15R-SiC (R3m, no. 160)
functional: r2SCAN
enthalpy of formation: -0.36 eV atom⁻¹
expt.: formation enthalpy -65.6 kJ/mol, or -0.34 eV/atom (15R, 298 K)

wurtzite InSb (P63mc, no. 186), started as Cmc21
functional: PET-OMAD-S (machine-learned potential)
enthalpy of formation: -0.07 eV atom⁻¹
expt.: InSb (F-43m): formation enthalpy -30.5 kJ/mol (298.15 K)

Cs4ICl3 (Im-3m)
functional: PBEsol
enthalpy of formation: -1.90 eV atom⁻¹

TiSiC2 (R3m, no. 160)
functional: PBE
remark: doubtful: it includes the strain energy of another functional's geometry
enthalpy of formation: -0.10 eV atom⁻¹